Simulation summary

Within GGA-PBEsol, a (110)-oriented Sc5CuZn4 surface (space group P4/mmm) (9.3 Å slab) is found to have a specific surface energy of 1.46 J m-2.